Calculated properties

crystal; symmetry; system; method; S at carrier concentration 1e+18 cm⁻³ and T = 600 K [μV/K]; S at carrier concentration 1e+19 cm⁻³ and T = 600 K [μV/K]; S at carrier concentration 1e+20 cm⁻³ and T = 600 K [μV/K]
Mg4Te3S; #25; electrons in the conduction band; r2SCAN + spin-orbit coupling; -424; -233; -86